Ta₇Nb₅Cr₄ [P4̄3m] was studied in LAK (remark: doubtful: it includes the strain energy of another functional's geometry), where its formation energy referenced to the Fm3̄m phases of Nb₃Cr and Ta₃Cr equals -21.60 meV atom⁻¹.